DFT results

[HSE06 ΔSCF] HfO2/SiO2 on Si0.75Ge0.25(001) strained to Si, added S atom (bonded to 1 Si at 1.99 Å; 1.6 Å into the amorphous SiO2 from the Si0.75Ge0.25/SiO2 interface at the channel's lower face) at a Si dangling bond (backed by two Ge and one O) with added S (charge 0; spin moment 1 μB; 0.8 Å into the amorphous SiO2 from the Si0.75Ge0.25/SiO2 interface at the channel's lower face) in a stack (remark: atoms' shifts narrowly missed their lab check; one small model of the interface; the alloy is an ordered stand-in; the mean of any spin-split line; includes a move of the unpaired electrons, which photoemission may not show): S 2p3/2 BE referenced to the Si0.75Ge0.25 VBM (calibrated to a single experimental peak) = 159.49 eV
[r2SCAN ΔSCF on r2SCAN+rVV10 geometries] bare, unpassivated (0001) surface of the α polymorph of Al2O3, S atom (bonded to O and Al of the surface) of adsorbed atomic S, surface coverage 0.73 nm⁻² (remark: its lab check passed, but had no case like this; less sure, as electrons probably drifted into a level that the hole pulls down): S 2p3/2 binding energy (referenced to the vacuum level of the adsorbate-free surface, calibrated to one measured line) = 167.69 eV
[PBEsol ΔSCF on r2SCAN+rVV10 geometries] bare (110)-oriented molybdenum surface, S atom (bonded to 4 Mo of the surface) of reacted SF4 (split into S (on Mo) and 4 × F (on Mo)), surface coverage 0.89 nm⁻² (remark: its lab check passed, but had no case like this; other products may be lower): S 2p3/2 core-level binding energy relative to EF (calibrated against one experimental peak) = 161.78 eV
[PBEsol ΔSCF on r2SCAN+rVV10 geometries] OH-terminated α-cristobalite SiO2(101) bearing 4.9 single Si–OH groups per square nanometer, S atom (in FeHS; bonded to H and Fe; accepting an H bond from O) of the adsorbed product of the step O-Fe(C5H5)* + H2S → O-Fe(SH)* + CpH (earlier: FeCp2 binds at O-H and loses Cp as CpH), surface coverage 0.61 nm⁻² (remark: its lab check passed, but had no case like this; the product may have lower forms; less sure, as electrons probably drifted into a level that the hole pulls down): S 2p3/2 binding energy (referenced to the vacuum level of the adsorbate-free surface, calibrated to one measured line) = 168.18 eV
[PBEsol ΔSCF on r2SCAN+rVV10 geometries] bare zinc-blende ZnS(110), surface S atom (bonded to Zn, and to Si of the adsorbate; 1.8 Å above the adsorbate-free surface's top heavy atom) beside reacted SiCl4 (split into Cl3Si (on S and Zn) and Cl (on Zn)), coverage 0.82 per nm² (remark: its lab check passed, but had no case like this; other products may be lower): S 2p3/2 binding energy (referenced to the vacuum level of the adsorbate-free surface, calibrated to one measured line) = 166.99 eV, S 2p3/2 relative binding energy (substrate line set to zero) = -0.18 eV
[r2SCAN ΔSCF on r2SCAN+rVV10 geometries] pristine (0001) facet of hexagonal-phase La2O3, S atom (bonded to H and C, and to La of the surface) of intact adsorbed EtSH, surface coverage 0.83 nm⁻² (remark: its lab check passed, but had no case like this; at best metastable, as a reacted form is lower; a little less sure, as it converged slowly): S 2p3/2 binding energy (referenced to the vacuum level of the adsorbate-free surface, calibrated to one measured line) = 168.52 eV
[r2SCAN ΔSCF on r2SCAN+rVV10 geometries] bare Cu(100), S atom (bonded to H and C, and to 2 Cu of the surface) of intact adsorbed EtSH, coverage 0.99 per nm² (remark: its lab check passed, but had no case like this): S 2p3/2 core-level binding energy relative to EF (calibrated against one experimental peak) = 164.03 eV
[PBEsol ΔSCF on r2SCAN+rVV10 geometries] a-HfO2 functionalized with OH at 6.7 groups/nm², S atom (bonded to 4 F) of intact adsorbed SF4, surface coverage 0.84 nm⁻² (remark: its lab check passed, but had no case like this; one small patch, and a learned potential made the glass; less sure, as electrons probably drifted into a level that the hole pulls down; functionals disagree widely): S 2p3/2 binding energy (referenced to the vacuum level of the adsorbate-free surface, calibrated to one measured line) = 174.46 eV